{"formula": "low-density non-crystalline InGaZnO4 (mass density 5.53 g/cm³)", "case": "Zn atom (bonded to 4 O; to 5 O without the defect; 3.69 Å from the defect) at interstitial H (charge +1; as a hydroxyl; nearest metals Zn at 2.4 Å, In at 2.6 Å, In at 2.7 Å, Ga at 2.9 Å and In at 3.4 Å)", "xc": "DFT (r2SCAN)", "remark": "such values missed their lab check; a learned potential made the glass; includes a lasting rearrangement of the glass", "quadrupole coupling C_Q of ⁶⁷Zn [MHz]": 17.5, "field-gradient asymmetry η": 0.77}